formula; functional; remark; result
magnesium aluminate (100) grown on zinc germanium arsenide (100); r2SCAN+rVV10 with HSE06 band edges; -; "valence offset (film less substrate) -4.11 eV; conduction offset (film less substrate) 2.14 eV"
zinc sulfide (110) covered by Zr2Ni; r2SCAN with HSE06 band edges; this method failed its lab check; "electron barrier 0.97 eV; hole barrier 2.38 eV"
gallium phosphide (110) covered by lanthanum tristannide (110); r2SCAN+rVV10; -; "shortest distance across 2.59 Å; interface dipole -0.70 eV"
yttrium oxide (110)/vanadium(110) interface; r2SCAN+rVV10; -; spacing 1.65 Å